DFT-r2SCAN predicts that reidite (ZrSiO4) [I41/a] (+1.5% biaxial strain in the (110) plane) has a hole mass (harmonic mean over directions) of 1.624 m_e, an energy relative to the unstrained cell of 5.549 meV/atom and a mean in-plane stress, positive in tension of 6.271 GPa. rSCAN gives AgAlSnS4 [No. 5] a hole mass (harmonic mean over directions) of 1.432 m_e. r²SCAN+SOC gives α-UCdO4 a hole mass (harmonic mean over directions) of 1.454 m_e. DFT-r2SCAN gives Ga3AlPAs3 [P3m1] (-1% biaxial strain in the (10-10) plane) a hole mass (harmonic mean over directions) of 0.220 m_e, an energy relative to the unstrained cell of 2.560 meV/atom and a mean in-plane stress, positive in tension of -1.753 GPa. DFT-r2SCAN predicts that ordered GaTa0.25Nb0.75O4 [No. 5] (remark: doubtful) has a hole mass (harmonic mean over directions) of 2.141 m_e. DFT-PBEsol predicts that Ag2AlGaSe4 [I-4] (+1.6% biaxial strain in the (001) plane) has a hole mass (harmonic mean over directions) of 0.221 m_e, an energy relative to the unstrained cell of 2.026 meV/atom and a mean in-plane stress, positive in tension of 0.845 GPa. WC predicts that Li2InBS4 [No. 82] (remark: doubtful) has a hole mass (harmonic mean over directions) of 1.153 m_e. DFT-PBEsol predicts that Al5As3Se3 [No. 25] (at a pressure of 1 GPa) has a hole mass (harmonic mean over directions) of 0.812 m_e.